Computed values

Q: What does HSE give for Al3PS3 (Cm)?
A: The computed bandgap is 2.39 eV.

Task: estimate the HSE result for NaLu2NbO6 (R3).
Answer: computed bandgap 5.69 eV